At the r²SCAN+rVV10 level, La3RhSb (Pnma) shows a density of 7.08 g/cm³, an energy above competing phases of 0 meV/atom, a cohesive energy of 5.25 eV/atom and a states at Fermi level of 0.81 per eV per atom.